AgCrS4Ti (P2), neutral sulfur monovacancy (V_S) (next to 2 Ag, 1 Cr and 2 Ti), relative to the pure elements, supercell of 28 atoms
functional: r2SCAN+rVV10
defect formation energy: 2.37 eV